## Al3Sc (Pm-3m), free-standing 0.78 nm diameter [110] nanowire, 16 atoms per repeat, as Al12Sc4
RPBE on rescaled r2SCAN geometries results
remark: not checked against measurements
per-atom excess energy E_exc vs. bulk (0 K): 0.731 eV/atom
(E − E_bulk)/A at 0 K (A the nominal surface area): 1.30 J m-2